Calculated properties

Formula & Space group & System & Functional & DOS near E$_F$ (about ±0.4 eV) [states/eV per atom] \\
\hline
trigonal HfNbS$_4$ & P-3m1 & $\mathrm{Vac_{S}}^{0}$ defect (next to 3 Nb), 24 atoms per supercell & DFT-r2SCAN & 0.283 \\